First-principles data

Formula; Space group; Case; Functional; Remark; Result
ScCr₅; C2/m; -; r2SCAN; -; "crystal density 6.649 g/cm³; average distance from each atom to its closest neighbor 2.451 Å; cell length a 9.432 Å; b lattice parameter 2.902 Å; unit-cell edge length c 5.881 Å; angle between the a and c axes of the conventional cell 108.9 °"
FeCo4Al5; P4/mmm; -; MGGAC; -; "near-Fermi-level density of states (DOS, window half-width ≈ 0.2 eV) 0.349 states/eV per atom; spin polarization near E_F -20.86 %; largest local spin magnetic moment μ_spin 1.565 μB"
BaScAuTe₃; Cmcm; (001)-plane biaxial strain: -2.4%, cell clamped out of plane; PBEsol; -; "ΔE vs. the undeformed cell 12.60 meV per atom; mean biaxial stress (tension positive) -3.089 GPa"
C6H5FN2S2; P21/c; -; r2SCAN+D3(BJ); doubtful; direction-averaged hole mass m_h (harmonic mean) 3.504 mₑ
ZrAuSn; Pnma; -; PET-OMAD-S (machine-learned potential); without LO-TO splitting; highest optical phonon frequency at Γ 210 cm^-1
ZrTi₆Sn₄; R3̄m; +1% biaxial strain parallel to (0001); PET-MAD-S 1.6 (machine-learned potential); -; V/N 19.6 A^3/atom
AgCu₅P; P4/mmm; -; vdW-DF3-opt2; -; E_form 0.04 eV/atom
ScNb₂O₆; P2₁; +1% uniaxial deformation along [100]; PBEsol; -; "near-Fermi-level density of states (DOS, window half-width ≈ 0.4 eV) 0.396 states/eV per atom; ΔE vs. the undeformed cell 0.492 meV per atom; σ (uniaxial, tension positive) 1.498 GPa"
N-Nb2O5; C2/m; -3.6% biaxial strain in the (001) plane; r2SCAN; doubtful: the cell isn't fully relaxed; "ΔE vs. the undeformed cell 44.35 meV per atom; mean biaxial stress (tension positive) -13.76 GPa"
PbMgLa₂O₅; Immm; -; DD-r2SCANH; -; theoretical lowest direct bandgap 3.560 eV
Pb₃SeTe₂; Immm; -; GW (G₀W₀@r2SCAN); -; theoretical lowest direct bandgap 0.997 eV
Cd3Al2P4; C2/c; -; r2SCAN; -; effective mass of electrons 0.34 mₑ